SrZnNiF6 (P-31c)
functional: r2SCAN+U
highest lattice vibrational frequency: 482 cm^-1
ωLO,max at Γ: 482 cm^-1
phonon band center: 249 cm^-1
Debye temperature θD from the average phonon frequency: 477 K
largest phonon band gap: 21 cm^-1
energy of zero-point lattice vibrations: 46.2 meV/atom

hexagonal Dy(OH)3
functional: DFT (r2SCAN)
highest lattice vibrational frequency: 3803 cm^-1
ωLO,max at Γ: 3803 cm^-1
phonon band center: 883 cm^-1
Debye temperature θD from the average phonon frequency: 1694 K
largest phonon band gap: 2945 cm^-1
energy of zero-point lattice vibrations: 164.2 meV/atom

Mg(BF4)2 (C2/m)
functional: r2SCAN+rVV10
highest lattice vibrational frequency: 1319 cm^-1
ωLO,max at Γ: 1318 cm^-1
phonon band center: 460 cm^-1
Debye temperature θD from the average phonon frequency: 883 K
largest phonon band gap: 213 cm^-1
energy of zero-point lattice vibrations: 85.6 meV/atom

C10H8Cl2MnN2 (Pban)
functional: r2SCAN+rVV10
highest lattice vibrational frequency: 3175 cm^-1
phonon band center: 1040 cm^-1
Debye temperature θD from the average phonon frequency: 1994 K
largest phonon band gap: 1514 cm^-1
energy of zero-point lattice vibrations: 193.3 meV/atom
heat capacity per unit mass at constant volume and 298 K: 0.835 J g⁻¹ K⁻¹

Pr(HCO2)3 (R3m)
functional: DFT (r2SCAN)
highest lattice vibrational frequency: 3036 cm^-1
phonon band center: 826 cm^-1
Debye temperature θD from the average phonon frequency: 1584 K
largest phonon band gap: 1336 cm^-1
energy of zero-point lattice vibrations: 153.5 meV/atom
heat capacity per unit mass at constant volume and 298 K: 0.638 J g⁻¹ K⁻¹

BaCdAs2O7 (P-1)
functional: DFT (r2SCAN)
highest lattice vibrational frequency: 929 cm^-1
ωLO,max at Γ: 929 cm^-1
phonon band center: 361 cm^-1
Debye temperature θD from the average phonon frequency: 692 K
largest phonon band gap: 183 cm^-1
energy of zero-point lattice vibrations: 67.1 meV/atom

MgTa2O6 (P321)
functional: DFT (r2SCAN)
highest lattice vibrational frequency: 892 cm^-1
phonon band center: 392 cm^-1
Debye temperature θD from the average phonon frequency: 752 K
largest phonon band gap: 114 cm^-1
energy of zero-point lattice vibrations: 72.9 meV/atom
heat capacity per unit mass at constant volume and 298 K: 0.342 J g⁻¹ K⁻¹

RbGaS2 (C2/c)
functional: r2SCAN+rVV10
highest lattice vibrational frequency: 398 cm^-1
ωLO,max at Γ: 398 cm^-1
phonon band center: 185 cm^-1
Debye temperature θD from the average phonon frequency: 354 K
largest phonon band gap: 80 cm^-1
energy of zero-point lattice vibrations: 34.3 meV/atom

AgCr2Se4 (Fd-3m)
functional: DFT (r2SCAN)
highest lattice vibrational frequency: 264 cm^-1
phonon band center: 158 cm^-1
Debye temperature θD from the average phonon frequency: 302 K
largest phonon band gap: 0 cm^-1
energy of zero-point lattice vibrations: 29.3 meV/atom
heat capacity per unit mass at constant volume and 298 K: 0.313 J g⁻¹ K⁻¹

Cu6MnTaSe8 (F-43m)
functional: DFT (r2SCAN)
remark: may be too low, without LO-TO splitting
highest lattice vibrational frequency: 295 cm^-1

LaMg2Ni9 (R-3m)
functional: DFT (r2SCAN)
highest lattice vibrational frequency: 329 cm^-1
phonon band center: 185 cm^-1
Debye temperature θD from the average phonon frequency: 355 K
largest phonon band gap: 0 cm^-1
energy of zero-point lattice vibrations: 34.4 meV/atom
heat capacity per unit mass at constant volume and 298 K: 0.389 J g⁻¹ K⁻¹

NaYRuH6 (F-43m)
functional: DFT (r2SCAN)
highest lattice vibrational frequency: 1894 cm^-1
phonon band center: 788 cm^-1
Debye temperature θD from the average phonon frequency: 1511 K
largest phonon band gap: 674 cm^-1
energy of zero-point lattice vibrations: 146.5 meV/atom
heat capacity per unit mass at constant volume and 298 K: 0.493 J g⁻¹ K⁻¹

Sr3SbBO3 (P63/mmc)
functional: DFT (r2SCAN)
highest lattice vibrational frequency: 1285 cm^-1
ωLO,max at Γ: 1268 cm^-1
phonon band center: 336 cm^-1
Debye temperature θD from the average phonon frequency: 645 K
largest phonon band gap: 291 cm^-1
energy of zero-point lattice vibrations: 62.6 meV/atom

brannerite-type CdV2O6
functional: DFT (r2SCAN)
highest lattice vibrational frequency: 969 cm^-1
ωLO,max at Γ: 969 cm^-1
phonon band center: 389 cm^-1
Debye temperature θD from the average phonon frequency: 746 K
largest phonon band gap: 0 cm^-1
energy of zero-point lattice vibrations: 72.3 meV/atom

AcPaS4 (P4/mmm)
functional: r2SCAN+rVV10
highest lattice vibrational frequency: 328 cm^-1
phonon band center: 179 cm^-1
Debye temperature θD from the average phonon frequency: 343 K
largest phonon band gap: 0 cm^-1
energy of zero-point lattice vibrations: 33.3 meV/atom
heat capacity per unit mass at constant volume and 298 K: 0.237 J g⁻¹ K⁻¹

Mn(BF4)2 (Pnma)
functional: r2SCAN+U
remark: has imaginary modes
highest lattice vibrational frequency: 1242 cm^-1
ωLO,max at Γ: 1242 cm^-1

CuZnPtO4 (Imma)
functional: DFT (r2SCAN)
highest lattice vibrational frequency: 666 cm^-1
ωLO,max at Γ: 646 cm^-1
phonon band center: 361 cm^-1
Debye temperature θD from the average phonon frequency: 693 K
largest phonon band gap: 0 cm^-1
energy of zero-point lattice vibrations: 67.2 meV/atom

CuNi2IrO6 (R3)
functional: r2SCAN+U
remark: may be too low, without LO-TO splitting
highest lattice vibrational frequency: 637 cm^-1

BeSiAsP (I212121)
functional: DFT (r2SCAN)
highest lattice vibrational frequency: 584 cm^-1
ωLO,max at Γ: 580 cm^-1
phonon band center: 341 cm^-1
Debye temperature θD from the average phonon frequency: 654 K
largest phonon band gap: 74 cm^-1
energy of zero-point lattice vibrations: 63.4 meV/atom

delafossite CuFeO2 (R-3m)
functional: r2SCAN+U
highest lattice vibrational frequency: 728 cm^-1
phonon band center: 328 cm^-1
Debye temperature θD from the average phonon frequency: 628 K
largest phonon band gap: 66 cm^-1
energy of zero-point lattice vibrations: 60.9 meV/atom
heat capacity per unit mass at constant volume and 298 K: 0.521 J g⁻¹ K⁻¹

Sc5Sb4S (I4/mmm)
functional: DFT (r2SCAN)
highest lattice vibrational frequency: 301 cm^-1
phonon band center: 157 cm^-1
Debye temperature θD from the average phonon frequency: 301 K
largest phonon band gap: 12 cm^-1
energy of zero-point lattice vibrations: 29.2 meV/atom
heat capacity per unit mass at constant volume and 298 K: 0.317 J g⁻¹ K⁻¹

Sr2MgP2 (Cmc21)
functional: r2SCAN+rVV10
highest lattice vibrational frequency: 375 cm^-1
ωLO,max at Γ: 375 cm^-1
phonon band center: 185 cm^-1
Debye temperature θD from the average phonon frequency: 355 K
largest phonon band gap: 18 cm^-1
energy of zero-point lattice vibrations: 34.4 meV/atom

La3MnFeS7 (P63)
functional: DFT (r2SCAN)
highest lattice vibrational frequency: 387 cm^-1
ωLO,max at Γ: 387 cm^-1
phonon band center: 184 cm^-1
Debye temperature θD from the average phonon frequency: 352 K
largest phonon band gap: 46 cm^-1
energy of zero-point lattice vibrations: 34.1 meV/atom

CaC4O4 (I41/amd)
functional: DFT (r2SCAN)
highest lattice vibrational frequency: 2279 cm^-1
phonon band center: 608 cm^-1
Debye temperature θD from the average phonon frequency: 1167 K
largest phonon band gap: 618 cm^-1
energy of zero-point lattice vibrations: 113.1 meV/atom
heat capacity per unit mass at constant volume and 298 K: 0.910 J g⁻¹ K⁻¹